Calculated properties

According to r2SCAN+rVV10//rev-vdW-DF2, the reaction Rh(CH2CHCHCH2)(Cp)* → Rh(Cp)* + CH2CHCHCH2* on Rh(111) precovered with 5.7 NH per nm² (supercell area of 1.57 nm²) (remark: the same calculation in rev-vdW-DF2 missed its lab check on clean surfaces' barriers; the barrier may be too high, as the path starts above the reactants' lowest state; the saddle has no imaginary mode on a rigid slab; DFT didn't follow the whole path; the slab's lower magnetic state isn't used; the clean surface's value is doubtful) has an ETS(covered) − ETS(clean), both relative to the gas phase of 2.12 eV.
According to RPBE//rev-vdW-DF2, the reaction AlH3(N(CH3)3)* → AlH2(N(CH3)3)* + H* on Al-terminated Al3Ta(110) precovered with 7.2 CH3 per nm² (supercell area of 1.4 nm²) (remark: the layer has a lower arrangement that the search missed; only an estimate, as no saddle converged; the clean surface's value is doubtful) has an ETS(covered) − ETS(clean), both relative to the gas phase of 1.19 eV.
According to optB88-vdW//rev-vdW-DF2, WO2F2* → WO2F* + F* on O-precovered, Si-terminated tetragonal WSi2(112) (4.8 O/nm²) (supercell area of 1.24 nm²) (remark: the same calculation in rev-vdW-DF2 missed its lab check on clean surfaces' barriers; the barrier may be too high, as the path starts above the reactants' lowest state; the saddle has no imaginary mode on a rigid slab; the surface itself rearranges) has an ETS(covered) − ETS(clean), both relative to the gas phase of -0.31 eV.
According to optB88-vdW//rev-vdW-DF2, dissociation of adsorbed HCOOH into adsorbed HCO and OH on Ru(10-15) with 1.8 cyclopentadienyl (Cp) per nm² already adsorbed (supercell area of 1.69 nm²) (remark: the same calculation in rev-vdW-DF2 missed its lab check on clean surfaces' barriers; the clean surface's cell may differ in width) has an ETS(covered) − ETS(clean), both relative to the gas phase of 0.08 eV.
According to r2SCAN+rVV10//rev-vdW-DF2, the reaction MoCp2Cl2* → Mo(cyclo[CCHCHCHCH])CpCl2* + H* on Mo(110) precovered with 11.4 H per nm² (supercell area of 1.75 nm²) (remark: the same calculation in rev-vdW-DF2 missed its lab check on clean surfaces' barriers; it binds differently on the clean surface) has an ETS(covered) − ETS(clean), both relative to the gas phase of 1.28 eV.
According to r2SCAN+rVV10//rev-vdW-DF2, the reaction CH3OH* → CH3* + OH* on Ir(111) precovered with 1.9 acac per nm² (1.61 nm² cell, acac: acetylacetonate) (remark: the same calculation in rev-vdW-DF2 missed its lab check on clean surfaces' barriers; the barrier may be too high, as the path starts above the reactants' lowest state; only an estimate, as no saddle converged; the clean surface's cell may differ in width) has an ETS(covered) − ETS(clean), both relative to the gas phase of -0.22 eV.
At the rev-vdW-DF2 level, the reaction NiCl2* + Si* → NiCl* + SiCl* on Ni/Si-terminated NiSi(111) precovered with 2.6 Si per nm² (supercell area of 1.16 nm²) (remark: this method missed its lab check on clean surfaces' barriers) shows an ETS(covered) − ETS(clean), both relative to the gas phase of 1.22 eV.
According to optB88-vdW//rev-vdW-DF2, the surface reaction SiH2I2* → SiHI2* + H* over CoSi(100) (Co/Si termination) at an iPr-dad coverage of 0.6 per nm² (1.56 nm² cell, iPr-dad: 1,4-diisopropyl-1,4-diazabutadiene) (remark: the same calculation in rev-vdW-DF2 missed its lab check on clean surfaces' barriers; the clean surface's value is doubtful; the clean surface's cell may differ in width) has an ETS(covered) − ETS(clean), both relative to the gas phase of -0.45 eV.
At the optB88-vdW//rev-vdW-DF2 level, adsorbed RuH2(PF3)4 splitting into adsorbed RuH2(PF3)3 and adsorbed PF3 on the Al-terminated (100) facet of RuAl, precovered with 1.9 CH3CH(CH2)CH3 nm⁻² (supercell area of 1.61 nm²) (remark: the same calculation in rev-vdW-DF2 missed its lab check on clean surfaces' barriers; the clean surface's value is doubtful; further bonds break past the saddle) shows an ETS(covered) − ETS(clean), both relative to the gas phase of 0.38 eV.
According to rev-vdW-DF2, the reaction Si3H8* → SiH3SiH2SiH2* + H* on Si-terminated CoSi2(111) precovered with 2.7 Me-amd per nm² (1.49 nm² cell, Me-amd: N,N'-dimethylacetamidinate) (remark: this method missed its lab check on clean surfaces' barriers; the layer has a lower arrangement that the search missed; the clean surface's cell may differ in width; the clean surface's value is doubtful) has an ETS(covered) − ETS(clean), both relative to the gas phase of 0.44 eV.
According to rev-vdW-DF2, MoO2Cl2(ads) → MoOCl2(ads) + O(ads) on Mo3Si(110) (Si termination, Mo precoverage 17.7 nm⁻²) (supercell area of 1.35 nm²) (remark: this method missed its lab check on clean surfaces' barriers; the barrier may be far too high, as the path may not begin at the reactant's lowest pose; the clean surface's value is doubtful) has an ETS(covered) − ETS(clean), both relative to the gas phase of -4.66 eV.
According to rev-vdW-DF2, TaF5* dissociation to TaF4* + F* on the (10-12) face of Si-terminated TaSi2 carrying 6.5 CH3 per nm² (supercell area of 1.53 nm²) (remark: this method missed its lab check on clean surfaces' barriers; the surface itself rearranges; the layer rearranges into a higher form than its reference, and a lower one may exist; getting through the layer probably has a higher barrier; it binds differently on the clean surface) has an ETS(covered) − ETS(clean), both relative to the gas phase of 0.55 eV.